| Formula | Space group | Case | Functional | Remark | Charge transition level ε(+1/0) relative to the VBM at +2% biaxial strain in the (001) plane, most favorable defect orientation [eV] |
|---|---|---|---|---|---|
| ZB InP | - | P self-interstitial (P$_{\mathrm{i}}$), ground-state configuration in each charge state | HSE | it may have changed its form | 0.932 |
| zinc-blende SiGe | F-43m | vacancy of Si next to interstitial H, an ordered alloy, in its lowest form at each charge | HSE | a charge isn't stable at this strain; not checked against measurements | -0.015 |